First-principles data

When a symmetric Σ5 [001] tilt grain boundary on the (210) plane of CsCl-type RuAl containing S in place of Al (0.84 solute atoms per nm²) is calculated with r²SCAN, the shortest S-Ru distance is 2.29 Å, the shortest S-Al distance is 2.70 Å and the expansion normal to the boundary, relative to the clean one is -0.01 Å.

We ran r²SCAN on the hcp-Ru asymmetric 70° (10 -6 -4 1)/(8 -6 -2 -9) grain boundary with S impurities (lowest arrangement found, 7.94 solute atoms per nm²) (remark: the solute changed the boundary's structure; a lower structure may exist) and found that its shortest S-Ru distance is 2.22 Å, its mean Bader charge of the S solute atoms is -0.55 e and its mean Voronoi volume of the S solute atoms is 14.8 Å³.